Calculated properties

With r2SCAN meta-GGA, we obtain for Ce1 In5 Ir1 (space group P4/mmm, tetragonal) a 5d orbital population per Ce atom (occupied states) of 2.6, a centroid of the occupied Ce 5d PDOS (EF = 0) of -2.48 eV, a 4f orbital population per Ce atom (occupied states) of 1.1, a centroid of the occupied Ce 4f PDOS (EF = 0) of -0.53 eV, a 5d orbital population per Ir atom (occupied states) of 8.1 and a centroid of the occupied Ir 5d PDOS (EF = 0) of -2.62 eV.